r2SCAN gives CoMn<sub>2</sub>Si (space group I4/mmm) an unscreened Drude plasma frequency ħω_p of 3.07 eV, a minimum unscreened ħω_p over polarizations of 2.75 eV, a lowest-energy plasmon of 20.45 eV, a solar absorptance of an opaque sample of 50 %, a daylight transmission at 10 nm thickness of 25 % and a spectral width of the hyperbolic regime of 0.00 eV.

HSE06 gives LiNbO3-type ReLiO<sub>3</sub> a computed electronic band gap of 0.34 eV.

r2SCAN gives TlTaP<sub>2</sub>O<sub>8</sub> (space group C2/m) a number of electrons in occupied 3p states per P atom of 1.1, an occupied P 3p band centre relative to the VBM of -5.28 eV, a number of electrons in occupied 2p states per O atom of 5.0 and an occupied O 2p band centre relative to the VBM of -3.10 eV.

r2SCAN predicts that SnPdNi<sub>2</sub> (space group Fm-3m) has a D(E<sub>F</sub>) of 0.55 per eV per atom.

HSE06 predicts that FeMnCoO<sub>4</sub> (space group P4<sub>1</sub>22) has a computed minimum vertical gap between the valence and conduction bands of 2.07 eV.

r2SCAN predicts that BaGeF (space group R-3m) has a volume-normalized absorption cross section of a small nanosphere in water (400–700 nm) of 8.7 μm²/μm³ and a volume-normalized absorption cross section of a small nanosphere in water (700–1350 nm) of 2.1 μm²/μm³.

r2SCAN+rVV10 predicts that Bi<sub>2</sub>TbK<sub>3</sub>Te<sub>6</sub> (space group C2/m) has a density-of-states mass of conduction electrons of 0.88 m₀, a conduction-band effective DOS at 300 K of 2.1e+19 cm⁻³, a gap to the next-higher conduction band of 0.35 eV, a hole effective mass of 1.0 m₀, a density of states effective mass of holes of 5.7 m₀ and a N<sub>V</sub> (300 K) of 3.4e+20 cm⁻³.

r2SCAN gives Ga<sub>2</sub>In<sub>3</sub>Ca<sub>2</sub> (space group C2/m) a shear elastic modulus of 24.4 GPa, a Young's modulus E of 62.5 GPa, a negative ratio of transverse to axial strain of 0.28, a crystal density of 5.48 g/cm3, a bulk modulus −V(∂P/∂V) of 46.8 GPa and an A<sub>U</sub> of 0.54.

r2SCAN predicts that AlZn<sub>6</sub>Ag<sub>5</sub> (space group Immm) has a bulk resistivity times mean free path along the axis where the product is largest of 11.4 ×10⁻¹⁶ Ω m².

r2SCAN gives InZn<sub>2</sub>Hf<sub>2</sub> (space group P4/mbm) a free-carrier plasma frequency of 3.27 eV, a √⟨v_F²⟩ of 4.01 ×10⁵ m/s, a figure of merit ρ<sub>0λ</sub> of 19.5 ×10⁻¹⁶ Ω m², a minimum unscreened plasma frequency of 2.99 eV, a maximum plasma energy ħω_p of 3.78 eV and a ρ<sub>0λ</sub> along the best axis of 13.5 ×10⁻¹⁶ Ω m².

r2SCAN predicts that CuRu<sub>2</sub>La<sub>2</sub> (space group Immm) has a volume of 21.0 Å³ per atom.

r2SCAN predicts that In<sub>2</sub>BaSi<sub>2</sub> (space group Cmcm) has a real relative permittivity (n² − k²) at 633 nm of 17 and an optical dielectric constant (imaginary part, 633 nm) of 22.

HSE06 gives kirchhoffite (CsSi<sub>2</sub>BO<sub>6</sub>) a computed electronic band gap of 7.17 eV.

r2SCAN+rVV10 gives Cs<sub>5</sub>Br<sub>4</sub>F (space group I4) a computed electronic band gap of 4.80 eV.

r2SCAN gives PdTi<sub>3</sub>C (space group I4/mcm) a reflectance at a wavelength of 450 nm of 54 %, a reflectance at a wavelength of 550 nm of 46 %, a reflectance at a wavelength of 633 nm of 49 % and a reflectance at a wavelength of 650 nm of 50 %.

r2SCAN+rVV10 gives HgPbCsBr<sub>5</sub> (space group C2/c) a volume of 38.9 Å³ per atom.